Computed values

PuSb₃(100) (#12) by DFT-r2SCAN -> E_vac − EF 4.1 eV
HoMn6Sn4Ge2 (P6/mmm), (0001) surface by RPBE -> E_vac − EF 4.5 eV
LiCuP (C2/m), (10-1) surface by DFT-r2SCAN -> E_vac − EF 3.4 eV
LaNi₂ZnAl₄(100) (#71), no spin by DFT-r2SCAN -> E_vac − EF 4.1 eV
La₂MgRu₂(100) (#127) by DFT-r2SCAN -> E_vac − EF 3.2 eV
Ti₂CuSi₂(201) (#127) by DFT-r2SCAN -> E_vac − EF 4.4 eV
MgNi2 (Fd-3m), (331) surface by r2SCAN+rVV10 -> E_vac − EF 4.0 eV
Pt₃Be₂(011̄2) (#164) by DFT-r2SCAN -> E_vac − EF 4.7 eV
L12 yttrium trialuminide(211) by DFT-r2SCAN -> E_vac − EF 3.8 eV
ScAuAl2 (Cmcm), (021) surface by r2SCAN+rVV10 -> E_vac − EF 3.9 eV
Cu₄Ag(110) (#87) by DFT-r2SCAN -> E_vac − EF 4.2 eV
W₇Mo(011̄1) (#166) by DFT-PBEsol -> E_vac − EF 4.3 eV
TmWC₂(103) (#62) by DFT-r2SCAN -> E_vac − EF 3.6 eV
MoNiP8 (P-31c), (11-20) surface, no spin by DFT-r2SCAN -> E_vac − EF 4.8 eV
Zr₂Ta₃Ge₄(111̄) (#14) by DFT-r2SCAN -> E_vac − EF 4.6 eV
NdMg5Ni (Cmcm), (001) surface, no spin by DFT-PBEsol -> E_vac − EF 3.4 eV
Tc3Fe2Si3 (P63/mcm), (11-20) surface by DFT-r2SCAN -> E_vac − EF 4.8 eV
Zr5SiSb3 (P63/mcm), (0001) surface by r2SCAN+rVV10 -> E_vac − EF 3.4 eV
MgCu2-type ScNi₂(100), no spin by DFT-r2SCAN -> E_vac − EF 3.7 eV
SmIr₃B₂(101̄1) (#191) by DFT-r2SCAN -> E_vac − EF 4.0 eV
Sc2Au (Pnma), (012) surface by DFT-PBEsol -> E_vac − EF 3.4 eV
Ti₅Rh₆Al(013) (#71) by DFT-r2SCAN -> E_vac − EF 3.6 eV
Ti4GaN2 (Cmcm), (023) surface by DFT-r2SCAN -> E_vac − EF 3.6 eV
Ti₃Tc(013) (#71) by DFT-r2SCAN -> E_vac − EF 3.7 eV
WNi₃(001) (#59), no spin by DFT-PBEsol -> E_vac − EF 5.0 eV
SrMg₅Al₂(130) (#71) by DFT-r2SCAN -> E_vac − EF 3.6 eV
MgPt2Al (Fm-3m), (331) surface by DFT-r2SCAN -> E_vac − EF 4.3 eV
HfZn₂Al(101) (#123) by DFT-PBEsol -> E_vac − EF 4.1 eV
TaWB (Cmcm), (130) surface by DFT-r2SCAN -> E_vac − EF 4.1 eV
BaAg₃F₆(021) (#65) by DFT-r2SCAN -> E_vac − EF 5.4 eV
MoSi(110) (#129) by DFT-r2SCAN -> E_vac − EF 4.5 eV
Ta₄NbGe₃(211) (#140) by DFT-r2SCAN -> E_vac − EF 4.3 eV